First-principles data

formula; symmetry; functional; theoretical minimum direct energy gap [eV]
LuSe8V2Y; I-4; HSE12; 1.159
CdO5Sn2; Cmcm; DD-r2SCANH+SOC; 3.433